First-principles data

polar orthorhombic (Pca21) ZrO2 with Al on 6.25% of the cation sites, Y on 6.25% of the cation sites and compensating vacancies on 3.12% of the O sites, stress-free, one quasi-random Zr28Al2Y2O62 cell, single domain, axis 1 the long one and 3 along the polarization as counted from fluorite by HSE06 (remark: not checked against measurements; a more distorted form of the stress-free polar phase is lower) -> elastic stiffness coefficient c11 (Voigt notation) 276 GPa, elastic stiffness coefficient c22 (Voigt notation) 368 GPa, elastic stiffness coefficient c33 (Voigt notation) 356 GPa, elastic stiffness coefficient c23 (Voigt notation) 122 GPa, elastic stiffness coefficient c13 (Voigt notation) 85 GPa, elastic stiffness coefficient c12 (Voigt notation) 115 GPa
polar orthorhombic (Pca21) Hf0.5Zr0.5O2 with Gd on 12.5% of the cation sites and compensating vacancies on 3.12% of the O sites, (001) film at -2% biaxial strain, one quasi-random Hf14Zr14Gd4O62 cell, single domain, axis 1 the long one and 3 along the polarization as counted from fluorite by r2SCAN (remark: not checked against measurements) -> elastic stiffness coefficient c11 (Voigt notation) 379 GPa, elastic stiffness coefficient c22 (Voigt notation) 386 GPa, elastic stiffness coefficient c33 (Voigt notation) 409 GPa, elastic stiffness coefficient c23 (Voigt notation) 150 GPa, elastic stiffness coefficient c13 (Voigt notation) 134 GPa, elastic stiffness coefficient c12 (Voigt notation) 183 GPa
wurtzite GaN doped with 50% Sc on the cation sites, (0001) film, εxx = εyy = +2%, single SQS cell (Ga24Sc24N48), single ferroelectric domain by r2SCAN+rVV10 (remark: not checked against measurements) -> elastic stiffness coefficient c11 (Voigt notation) 258 GPa, elastic stiffness coefficient c12 (Voigt notation) 148 GPa, elastic stiffness coefficient c13 (Voigt notation) 126 GPa, elastic stiffness coefficient c33 (Voigt notation) 125 GPa, elastic stiffness coefficient c44 (Voigt notation) 98 GPa
Pca2₁ ZrO2 with 6.25% La on cation sites, compensated by vacancies on 1.56% of O sites, (001) thin film under +1% epitaxial strain, equal biaxial, one Zr30La2O63 SQS supercell, single-domain, Cartesian 1 along the longest lattice vector of the polar cell, 3 along +P with fluorite as the zero of polarization by r2SCAN (remark: not checked against measurements) -> elastic stiffness coefficient c11 (Voigt notation) 259 GPa, elastic stiffness coefficient c22 (Voigt notation) 339 GPa, elastic stiffness coefficient c33 (Voigt notation) 340 GPa, elastic stiffness coefficient c23 (Voigt notation) 110 GPa, elastic stiffness coefficient c13 (Voigt notation) 78 GPa, elastic stiffness coefficient c12 (Voigt notation) 90 GPa
wurtzite Al0.83Sc0.17N doped with 12.5% La on the cation sites, σ = 0, monodomain, single SQS configuration, Al34Sc8La6N48 by HSE06 (remark: not checked against measurements) -> elastic stiffness coefficient c11 (Voigt notation) 254 GPa, elastic stiffness coefficient c12 (Voigt notation) 133 GPa, elastic stiffness coefficient c13 (Voigt notation) 114 GPa, elastic stiffness coefficient c33 (Voigt notation) 235 GPa, elastic stiffness coefficient c44 (Voigt notation) 80 GPa
cation–anion codoped Pca2₁ HfO2 (Ta on 12.5% of cation sites, N on 6.25% of anion sites), no applied stress, random alloy modelled by one Hf28Ta4O60N4 SQS, single-domain, axis convention: 1 the longest axis, 3 parallel to P on the fluorite-referenced branch by r2SCAN+rVV10 (remark: not checked against measurements) -> elastic stiffness coefficient c11 (Voigt notation) 415 GPa, elastic stiffness coefficient c22 (Voigt notation) 428 GPa, elastic stiffness coefficient c33 (Voigt notation) 425 GPa, elastic stiffness coefficient c23 (Voigt notation) 141 GPa, elastic stiffness coefficient c13 (Voigt notation) 121 GPa, elastic stiffness coefficient c12 (Voigt notation) 156 GPa
polar orthorhombic (Pca21) ZrO2 with La on 12.5% of the cation sites, Ge on 6.25% of the cation sites and compensating vacancies on 3.12% of the O sites, stress-free, one quasi-random Zr26La4Ge2O62 cell, single domain, axis 1 the long one and 3 along the polarization as counted from fluorite by r2SCAN (remark: not checked against measurements; the polar phase is strongly distorted; a more distorted form of the stress-free polar phase is lower) -> elastic stiffness coefficient c11 (Voigt notation) 231 GPa, elastic stiffness coefficient c22 (Voigt notation) 326 GPa, elastic stiffness coefficient c33 (Voigt notation) 326 GPa, elastic stiffness coefficient c23 (Voigt notation) 120 GPa, elastic stiffness coefficient c13 (Voigt notation) 85 GPa, elastic stiffness coefficient c12 (Voigt notation) 106 GPa
wurtzite ZnO doped with 16.7% Mg on the cation sites, (0001) film, εxx = εyy = -3%, single SQS cell (Zn40Mg8O48), single ferroelectric domain by PBEsol (remark: not checked against measurements) -> elastic stiffness coefficient c11 (Voigt notation) 206 GPa, elastic stiffness coefficient c12 (Voigt notation) 131 GPa, elastic stiffness coefficient c13 (Voigt notation) 118 GPa, elastic stiffness coefficient c33 (Voigt notation) 267 GPa, elastic stiffness coefficient c44 (Voigt notation) 31 GPa
wurtzite AlN with Be on 16.7% of the cation sites and Ge on 16.7% of the cation sites, stress-free, one quasi-random Al32Be8Ge8N48 cell, single domain by LDA (remark: not checked against measurements) -> elastic stiffness coefficient c11 (Voigt notation) 387 GPa, elastic stiffness coefficient c12 (Voigt notation) 132 GPa, elastic stiffness coefficient c13 (Voigt notation) 104 GPa, elastic stiffness coefficient c33 (Voigt notation) 380 GPa, elastic stiffness coefficient c44 (Voigt notation) 113 GPa
wurtzite AlN with O on 6.25% of the anion sites and compensating vacancies on 2.08% of the cation sites, (0001) film at +1% biaxial strain, Al47N45O3 cell, single domain by r2SCAN (remark: not checked against measurements) -> elastic stiffness coefficient c11 (Voigt notation) 372 GPa, elastic stiffness coefficient c12 (Voigt notation) 118 GPa, elastic stiffness coefficient c13 (Voigt notation) 102 GPa, elastic stiffness coefficient c33 (Voigt notation) 337 GPa, elastic stiffness coefficient c44 (Voigt notation) 121 GPa
polar orthorhombic (Pca21) HfO2 with Sc on 12.5% of the cation sites and F on 6.25% of the anion sites, stress-free, one quasi-random Hf28Sc4O60F4 cell, single domain, axis 1 the long one and 3 along the polarization as counted from fluorite by r2SCAN (remark: not checked against measurements) -> elastic stiffness coefficient c11 (Voigt notation) 371 GPa, elastic stiffness coefficient c22 (Voigt notation) 393 GPa, elastic stiffness coefficient c33 (Voigt notation) 395 GPa, elastic stiffness coefficient c23 (Voigt notation) 128 GPa, elastic stiffness coefficient c13 (Voigt notation) 102 GPa, elastic stiffness coefficient c12 (Voigt notation) 138 GPa
wurtzite GaN with 12.5% Zn and 12.5% Sn on the cation sublattice, σ = 0, monodomain, single SQS configuration, Ga36Zn6Sn6N48 by HSE06 (remark: not checked against measurements) -> elastic stiffness coefficient c11 (Voigt notation) 330 GPa, elastic stiffness coefficient c12 (Voigt notation) 127 GPa, elastic stiffness coefficient c13 (Voigt notation) 95 GPa, elastic stiffness coefficient c33 (Voigt notation) 348 GPa, elastic stiffness coefficient c44 (Voigt notation) 88 GPa
wurtzite-phase ZnO in which sulfur occupies 2.08% of the anion positions, fully relaxed Zn48O47S supercell, single-domain by LDA (remark: not checked against measurements) -> elastic stiffness coefficient c11 (Voigt notation) 218 GPa, elastic stiffness coefficient c12 (Voigt notation) 136 GPa, elastic stiffness coefficient c13 (Voigt notation) 121 GPa, elastic stiffness coefficient c33 (Voigt notation) 236 GPa, elastic stiffness coefficient c44 (Voigt notation) 38 GPa
wurtzite-phase BeO, stress-free, single domain by r2SCAN+rVV10 (remark: not checked against measurements) -> elastic stiffness coefficient c11 (Voigt notation) 465 GPa, elastic stiffness coefficient c12 (Voigt notation) 128 GPa, elastic stiffness coefficient c13 (Voigt notation) 88 GPa, elastic stiffness coefficient c33 (Voigt notation) 506 GPa, elastic stiffness coefficient c44 (Voigt notation) 149 GPa
Pca2₁ Hf0.5Zr0.5O2 with 3.12% Be on cation sites, compensated by vacancies on 1.56% of O sites, (111) thin film under 0% epitaxial strain, equal biaxial, one Zr16Hf15BeO63 SQS supercell, single-domain, Cartesian 1 along the longest lattice vector of the polar cell, 3 along +P with fluorite as the zero of polarization by LDA (remark: not checked against measurements) -> elastic stiffness coefficient c11 (Voigt notation) 383 GPa, elastic stiffness coefficient c22 (Voigt notation) 386 GPa, elastic stiffness coefficient c33 (Voigt notation) 370 GPa, elastic stiffness coefficient c23 (Voigt notation) 127 GPa, elastic stiffness coefficient c13 (Voigt notation) 121 GPa, elastic stiffness coefficient c12 (Voigt notation) 153 GPa
wurtzite GaN with Mg on 8.33% of the cation sites and Hf on 8.33% of the cation sites, (0001) film at +2% biaxial strain, one quasi-random Ga40Mg4Hf4N48 cell, single domain by LDA (remark: not checked against measurements) -> elastic stiffness coefficient c11 (Voigt notation) 296 GPa, elastic stiffness coefficient c12 (Voigt notation) 113 GPa, elastic stiffness coefficient c13 (Voigt notation) 101 GPa, elastic stiffness coefficient c33 (Voigt notation) 288 GPa, elastic stiffness coefficient c44 (Voigt notation) 90 GPa
La-substituted polar orthorhombic Hf0.5Zr0.5O2 with La on 6.25% of cation sites, having compensating vacancies on 1.56% and uncompensated vacancies on 3.12% of its O sites, no applied stress, random alloy modelled by one Hf15Zr15La2O61 SQS, single-domain, axis convention: 1 the longest axis, 3 parallel to P on the fluorite-referenced branch by r2SCAN (remark: not checked against measurements) -> elastic stiffness coefficient c11 (Voigt notation) 333 GPa, elastic stiffness coefficient c22 (Voigt notation) 356 GPa, elastic stiffness coefficient c33 (Voigt notation) 346 GPa, elastic stiffness coefficient c23 (Voigt notation) 118 GPa, elastic stiffness coefficient c13 (Voigt notation) 102 GPa, elastic stiffness coefficient c12 (Voigt notation) 131 GPa
Pca2₁ Hf0.5Zr0.5O2 with 6.25% Al on cation sites, compensated by vacancies on 1.56% of O sites, (111) thin film under +2% epitaxial strain, equal biaxial, one Hf15Zr15Al2O63 SQS supercell, single-domain, Cartesian 1 along the longest lattice vector of the polar cell, 3 along +P with fluorite as the zero of polarization by r2SCAN (remark: not checked against measurements) -> elastic stiffness coefficient c11 (Voigt notation) 268 GPa, elastic stiffness coefficient c22 (Voigt notation) 361 GPa, elastic stiffness coefficient c33 (Voigt notation) 371 GPa, elastic stiffness coefficient c23 (Voigt notation) 122 GPa, elastic stiffness coefficient c13 (Voigt notation) 73 GPa, elastic stiffness coefficient c12 (Voigt notation) 104 GPa
wurtzite AlN doped with 41.7% Sc on the cation sites, (0001) film, εxx = εyy = +1%, single SQS cell (Al28Sc20N48), single ferroelectric domain by LDA (remark: not checked against measurements) -> elastic stiffness coefficient c11 (Voigt notation) 297 GPa, elastic stiffness coefficient c12 (Voigt notation) 170 GPa, elastic stiffness coefficient c13 (Voigt notation) 148 GPa, elastic stiffness coefficient c33 (Voigt notation) 115 GPa, elastic stiffness coefficient c44 (Voigt notation) 119 GPa
polar orthorhombic (Pca21) ZrO2 with Sc on 12.5% of the cation sites and compensating vacancies on 3.12% of the O sites, stress-free, one quasi-random Zr28Sc4O62 cell, single domain, axis 1 the long one and 3 along the polarization as counted from fluorite by r2SCAN+rVV10 (remark: not checked against measurements; the polar phase is strongly distorted) -> elastic stiffness coefficient c11 (Voigt notation) 299 GPa, elastic stiffness coefficient c22 (Voigt notation) 390 GPa, elastic stiffness coefficient c33 (Voigt notation) 398 GPa, elastic stiffness coefficient c23 (Voigt notation) 134 GPa, elastic stiffness coefficient c13 (Voigt notation) 97 GPa, elastic stiffness coefficient c12 (Voigt notation) 140 GPa
wurtzite GaN doped with 16.7% La on the cation sites, (0001) film, εxx = εyy = 0%, single SQS cell (Ga40La8N48), single ferroelectric domain by r2SCAN+rVV10 (remark: not checked against measurements) -> elastic stiffness coefficient c11 (Voigt notation) 262 GPa, elastic stiffness coefficient c12 (Voigt notation) 128 GPa, elastic stiffness coefficient c13 (Voigt notation) 104 GPa, elastic stiffness coefficient c33 (Voigt notation) 289 GPa, elastic stiffness coefficient c44 (Voigt notation) 66 GPa
wurtzite AlN doped with 4.17% Er on the cation sites, σ = 0, monodomain, single SQS configuration, Al46Er2N48 by LDA (remark: not checked against measurements) -> elastic stiffness coefficient c11 (Voigt notation) 373 GPa, elastic stiffness coefficient c12 (Voigt notation) 143 GPa, elastic stiffness coefficient c13 (Voigt notation) 118 GPa, elastic stiffness coefficient c33 (Voigt notation) 343 GPa, elastic stiffness coefficient c44 (Voigt notation) 109 GPa
polar orthorhombic (Pca21) ZrO2 with Sc on 6.25% of the cation sites and compensating vacancies on 1.56% of the O sites, stress-free, one quasi-random Zr30Sc2O63 cell, single domain, axis 1 the long one and 3 along the polarization as counted from fluorite by r2SCAN+rVV10 (remark: not checked against measurements) -> elastic stiffness coefficient c11 (Voigt notation) 363 GPa, elastic stiffness coefficient c22 (Voigt notation) 380 GPa, elastic stiffness coefficient c33 (Voigt notation) 379 GPa, elastic stiffness coefficient c23 (Voigt notation) 127 GPa, elastic stiffness coefficient c13 (Voigt notation) 111 GPa, elastic stiffness coefficient c12 (Voigt notation) 145 GPa
Pca2₁ ZrO2 with 9.38% Ba on cation sites, compensated by vacancies on 4.69% of O sites, no applied stress, random alloy modelled by one Zr29Ba3O61 SQS, single-domain, axis convention: 1 the longest axis, 3 parallel to P on the fluorite-referenced branch by PBEsol (remark: not checked against measurements; the polar phase is strongly distorted) -> elastic stiffness coefficient c11 (Voigt notation) 267 GPa, elastic stiffness coefficient c22 (Voigt notation) 300 GPa, elastic stiffness coefficient c33 (Voigt notation) 315 GPa, elastic stiffness coefficient c23 (Voigt notation) 109 GPa, elastic stiffness coefficient c13 (Voigt notation) 97 GPa, elastic stiffness coefficient c12 (Voigt notation) 109 GPa
orthorhombic Pca2_1 Hf0.5Zr0.5O2 with Al and Si on 6.25% and 3.12% of the cation sites and compensating V_O on 1.56% of the O sites, no applied stress, random alloy modelled by one Zr15Hf14Al2SiO63 SQS, single-domain, axis convention: 1 the longest axis, 3 parallel to P on the fluorite-referenced branch by PBEsol (remark: not checked against measurements) -> elastic stiffness coefficient c11 (Voigt notation) 294 GPa, elastic stiffness coefficient c22 (Voigt notation) 374 GPa, elastic stiffness coefficient c33 (Voigt notation) 385 GPa, elastic stiffness coefficient c23 (Voigt notation) 135 GPa, elastic stiffness coefficient c13 (Voigt notation) 96 GPa, elastic stiffness coefficient c12 (Voigt notation) 120 GPa
Ge-doped polar orthorhombic (Pca2_1) ZrO2 with Ge on 3.12% of the cation sites and uncompensated vacancies on 3.12% of the O sites, no applied stress, random alloy modelled by one Zr31GeO62 SQS, single-domain, axis convention: 1 the longest axis, 3 parallel to P on the fluorite-referenced branch by HSE06 (remark: not checked against measurements) -> elastic stiffness coefficient c11 (Voigt notation) 323 GPa, elastic stiffness coefficient c22 (Voigt notation) 366 GPa, elastic stiffness coefficient c33 (Voigt notation) 359 GPa, elastic stiffness coefficient c23 (Voigt notation) 121 GPa, elastic stiffness coefficient c13 (Voigt notation) 95 GPa, elastic stiffness coefficient c12 (Voigt notation) 125 GPa
wurtzite GaN with 25% Sr and 25% Sn on the cation sublattice, σ = 0, monodomain, single SQS configuration, Ga24Sr12Sn12N48 by HSE06 (remark: not checked against measurements) -> elastic stiffness coefficient c11 (Voigt notation) 198 GPa, elastic stiffness coefficient c12 (Voigt notation) 100 GPa, elastic stiffness coefficient c13 (Voigt notation) 86 GPa, elastic stiffness coefficient c33 (Voigt notation) 199 GPa, elastic stiffness coefficient c44 (Voigt notation) 55 GPa
wurtzite AlN with Zn on 8.33% of the cation sites and O on 8.33% of the anion sites, stress-free, one quasi-random Al44Zn4N44O4 cell, single domain by PBEsol (remark: not checked against measurements) -> elastic stiffness coefficient c11 (Voigt notation) 354 GPa, elastic stiffness coefficient c12 (Voigt notation) 131 GPa, elastic stiffness coefficient c13 (Voigt notation) 106 GPa, elastic stiffness coefficient c33 (Voigt notation) 343 GPa, elastic stiffness coefficient c44 (Voigt notation) 102 GPa
O-deficient orthorhombic Pca2_1 Hf0.5Zr0.5O2 with uncompensated vacancies on 1.56% of the O sites, (001) thin film under 0% epitaxial strain, equal biaxial, one Hf16Zr16O63 SQS supercell, single-domain, Cartesian 1 along the longest lattice vector of the polar cell, 3 along +P with fluorite as the zero of polarization by PBEsol (remark: not checked against measurements) -> elastic stiffness coefficient c11 (Voigt notation) 377 GPa, elastic stiffness coefficient c22 (Voigt notation) 379 GPa, elastic stiffness coefficient c33 (Voigt notation) 359 GPa, elastic stiffness coefficient c23 (Voigt notation) 125 GPa, elastic stiffness coefficient c13 (Voigt notation) 115 GPa, elastic stiffness coefficient c12 (Voigt notation) 151 GPa
wurtzite ZnO with Be on 25% of the cation sites, (0001) film at -3% biaxial strain, one quasi-random Zn36Be12O48 cell, single domain by r2SCAN (remark: not checked against measurements) -> elastic stiffness coefficient c11 (Voigt notation) 258 GPa, elastic stiffness coefficient c12 (Voigt notation) 146 GPa, elastic stiffness coefficient c13 (Voigt notation) 118 GPa, elastic stiffness coefficient c33 (Voigt notation) 287 GPa, elastic stiffness coefficient c44 (Voigt notation) 44 GPa
wurtzite GaN doped with 41.7% Er on the cation sites, σ = 0, monodomain, single SQS configuration, Ga28Er20N48 by r2SCAN+rVV10 (remark: not checked against measurements) -> elastic stiffness coefficient c11 (Voigt notation) 226 GPa, elastic stiffness coefficient c12 (Voigt notation) 126 GPa, elastic stiffness coefficient c13 (Voigt notation) 121 GPa, elastic stiffness coefficient c33 (Voigt notation) 192 GPa, elastic stiffness coefficient c44 (Voigt notation) 61 GPa
wurtzite GaN doped with 8.33% Lu on the cation sites, (0001) film, εxx = εyy = +1%, single SQS cell (Ga44Lu4N48), single ferroelectric domain by r2SCAN (remark: not checked against measurements) -> elastic stiffness coefficient c11 (Voigt notation) 313 GPa, elastic stiffness coefficient c12 (Voigt notation) 119 GPa, elastic stiffness coefficient c13 (Voigt notation) 101 GPa, elastic stiffness coefficient c33 (Voigt notation) 320 GPa, elastic stiffness coefficient c44 (Voigt notation) 92 GPa